IrB in No. 63 by RPA@r2SCAN (remark: doubtful: it includes the strain energy of another functional's geometry) => enthalpy of formation -0.18 eV per atom
Bi2O2Se in No. 139 by PBEsol => calculated band gap Eg 0.43 eV
SiC3O8 in No. 5 by PBEsol => density 2.667 g/cm^3, average nearest-neighbour interatomic distance 1.403 Å, cell length a 5.882 Å, lattice constant b 11.07 Å, unit-cell parameter c 4.090 Å, conventional-cell β 116.1 °
Mo9VTi2 in No. 71 by r2SCAN => cell volume per atom 15.4 Å³/atom